First-principles data

| Compound | Symmetry | System | Functional | Remark | Result |
|---|---|---|---|---|---|
| Al$_{3}$CuNiPdZr$_{2}$Hf | No. 6 | - | HSE06 | - | calculated bandgap energy 0.00 eV |
| ordered PbS$_{0.4}$Te$_{0.6}$ | No. 12 | substitutional Bi on the Te site (BiTe) (site 1 of 2), 1-in-9 replacement | vdW-DF2 | doubtful: it includes the strain energy of another functional's geometry | energy of substitution 1.69 eV |
| ordered Cd$_{0.25}$Zn$_{0.75}$O | No. 215 | - | r²SCAN | - | a 4.692 angstrom |
| yttrium monoaluminate perovskite | - | substitutional Co on the Al site (CoAl), 1-in-8 replacement | HSE06 | - | a 5.375 angstrom; unit-cell edge length b 7.356 angstrom; unit-cell edge length c 5.183 angstrom; doped-site bond distance d$_{avg}$, averaged over the 6 nearest neighbours 1.975 angstrom; relative change in volume per atom 1.160 % |
| LaH$_{2}$I | No. 166 | - | HSE06+D3 | - | V/N 20.8 Å3/atom |
| Ge$_{3}$AsP$_{2}$ | No. 12 | nanosheet, 1 layer thick | r2SCAN+D3(BJ) | - | ΔH$_{f}$ 0.04 eV/atom |
| BiRh$_{4}$Sr$_{2}$Sb$_{3}$ | No. 21 | neutral Sb monovacancy (VSb) (5-fold site), vs. pure elements, 30 atoms/cell | MS-B86bl | doubtful: it includes the strain energy of another functional's geometry | energy of formation 3.49 eV |
| AgHg3BiO6 | R-3c | - | r²SCAN | doubtful: the cell is unstable against strain in DFT | Hill shear modulus 20.40 GPa; Young's modulus (Voigt–Reuss–Hill average) 54.48 GPa; elastic stiffness c11 78.22 GPa; elastic stiffness c12 43.03 GPa; elastic stiffness c13 38.36 GPa; elastic stiffness c33 102.3 GPa |
| L12 Rh$_{3}$Ta | - | (111)-oriented surface, 6.7 Å thin film | HSE06 | - | work function Φ 5.04 eV |
| MoAl5 | R-3c | Zn substituting for Mo, 1 in 8 | HSE06 | - | energy of substitution 3.19 eV |
| iron germanium telluride | No. 194 | nanosheet, 1 layer thick | LDA | - | electronic DOS in a window of about ±0.2 eV centered on the Fermi energy 0.841 states/eV per atom; spin polarisation near the Fermi level -11.02 %; maximum spin magnetic moment on a single atom 2.283 Bohr magnetons |
| CuMgKS$_{2}$ | No. 2 | substitutional Bi on the S site (BiS), 1-in-12 replacement | PBEsol | doubtful: it relaxed to a cell whose proportions differ from the given one's by over 8% | net μ$_{spin}$ per cell 1 Bohr magnetons; maximum spin magnetic moment on a single atom 0.158 Bohr magnetons |